Calculated properties

Q: What does r2SCAN+rVV10 with HSE06 band edges give for P-4m2 InGaP2(001) [zincblende (100)] on Fm-3m MnSe(100)?
A: The valence band offset Ev(InGaP2) − Ev(MnSe) is 0.19 eV and the conduction band offset Ec(InGaP2) − Ec(MnSe) is -0.22 eV.

Q: What does r2SCAN+rVV10 with dielectric-dependent hybrid r2SCAN band edges give for a cubic CdS (110)/tetragonal AlInP2 (112) [zincblende (110)] stack, fit 2 (remark: not checked against measurements)?
A: The valence band offset Ev(CdS) − Ev(AlInP2) is -1.01 eV and the conduction band offset Ec(CdS) − Ec(AlInP2) is -0.78 eV.

Task: estimate the r2SCAN+rVV10 with dielectric-dependent hybrid r2SCAN band edges result for a tetragonal MgGeAs2 (110)/tetragonal AgInS2 (110) stack (remark: not checked against measurements).
Answer: valence band offset Ev(MgGeAs2) − Ev(AgInS2) 0.73 eV and conduction band offset Ec(MgGeAs2) − Ec(AgInS2) 0.66 eV

Q: What does r2SCAN+rVV10 with HSE06 band edges give for R-3m CuRhO2(01-12) on I-42m Cu2ZnSiTe4(001)?
A: The valence band offset Ev(CuRhO2) − Ev(Cu2ZnSiTe4) is -0.68 eV and the conduction band offset Ec(CuRhO2) − Ec(Cu2ZnSiTe4) is 0.74 eV.

Task: estimate the r2SCAN+rVV10 with HSE06 band edges result for an orthorhombic K2S3 (110)/monoclinic V2O5 (001) stack.
Answer: valence band offset Ev(K2S3) − Ev(V2O5) 1.95 eV and conduction band offset Ec(K2S3) − Ec(V2O5) 1.49 eV

Task: estimate the r2SCAN+rVV10 with HSE06 band edges result for a cubic Rb2SnCl6 (100)/cubic CdO (100) stack.
Answer: valence band offset Ev(Rb2SnCl6) − Ev(CdO) -1.55 eV and conduction band offset Ec(Rb2SnCl6) − Ec(CdO) 1.35 eV

Q: What does r2SCAN+rVV10 with HSE06 band edges give for a rhombohedral Te4O9 (0001)/cubic InSb (111)A stack?
A: The valence band offset Ev(Te4O9) − Ev(InSb) is -3.09 eV and the conduction band offset Ec(Te4O9) − Ec(InSb) is 0.44 eV.

Task: estimate the r2SCAN+rVV10 with HSE06 band edges result for a hexagonal GaN (11-20)/rhombohedral CaCN2 (01-12) stack.
Answer: valence band offset Ev(GaN) − Ev(CaCN2) -0.22 eV and conduction band offset Ec(GaN) − Ec(CaCN2) -1.87 eV

Q: What does r2SCAN+rVV10 with HSE06 band edges give for a tetragonal MgF2 (100)/orthorhombic Ag2GeO3 (011) stack?
A: The valence band offset Ev(MgF2) − Ev(Ag2GeO3) is -3.76 eV and the conduction band offset Ec(MgF2) − Ec(Ag2GeO3) is 4.63 eV.

Task: estimate the r2SCAN+rVV10 with HSE06 band edges result for a cubic MgS (100)/cubic ZrO2 (111) stack.
Answer: valence band offset Ev(MgS) − Ev(ZrO2) 1.79 eV and conduction band offset Ec(MgS) − Ec(ZrO2) 0.63 eV

Task: estimate the r2SCAN+rVV10 with HSE06 band edges result for P-3m1 MgCl2(0001) on R-3m NaInSe2(10-14).
Answer: valence band offset Ev(MgCl2) − Ev(NaInSe2) -3.52 eV and conduction band offset Ec(MgCl2) − Ec(NaInSe2) 1.70 eV

Task: estimate the r2SCAN+rVV10 with HSE06 band edges result for I-42d ZnGeP2(110) on F-43m AlSb(110).
Answer: valence band offset Ev(ZnGeP2) − Ev(AlSb) -0.15 eV and conduction band offset Ec(ZnGeP2) − Ec(AlSb) 0.16 eV

Task: estimate the r2SCAN+rVV10 with HSE06 band edges result for a cubic LiH (100)/hexagonal PrBr3 (10-11) stack (remark: 4f levels left out).
Answer: valence band offset Ev(LiH) − Ev(PrBr3) 2.55 eV and conduction band offset Ec(LiH) − Ec(PrBr3) 2.20 eV

Q: What does r2SCAN+rVV10 with HSE06 band edges give for R-3m Bi2GeTe4(0001) on Fm-3m ZrO2(111)?
A: The valence band offset Ev(Bi2GeTe4) − Ev(ZrO2) is 2.95 eV.

Task: estimate the r2SCAN+rVV10 with HSE06 band edges result for P-4m2 InGaP2(112) [zincblende (110)] on F-43m AlP(110) (remark: not checked against measurements).
Answer: valence band offset Ev(InGaP2) − Ev(AlP) 0.76 eV and conduction band offset Ec(InGaP2) − Ec(AlP) 0.27 eV

Task: estimate the r2SCAN+rVV10 with HSE06 band edges result for a cubic SiC2N4 (110)/trigonal La2O2S (01-11) stack.
Answer: valence band offset Ev(SiC2N4) − Ev(La2O2S) -1.03 eV and conduction band offset Ec(SiC2N4) − Ec(La2O2S) 0.45 eV